First-principles data

Formula; Case; Functional; Remark; NQCC C_Q for ¹⁷O [MHz]
amorphous InGaZnO4 with a low mass density of 4.75 g cm⁻³; "O atom (bonded to 2 In, 1 Ga and 1 Zn; 2.55 Å from the defect) at an O vacancy (charge +2; the missing O was bonded to 1 In, 1 Ga and 1 Zn; nearest metals Zn at 2.0 Å, In at 2.3 Å, Ga at 2.9 Å, Zn at 3.2 Å and Ga at 3.3 Å)"; LAK on r2SCAN geometries; "such values missed their lab check; a learned potential made the glass"; -3.41